vdW-DF-C09 run on trigonal SrCa₂Nb₃O₉ (P3̄m1, No. 164) (remark: doubtful: it includes the strain energy of another functional's geometry) finished: ΔE_mix vs. Pm3̄m SrNbO₃ and Pm3̄m CaNbO₃ = 0.756 meV per atom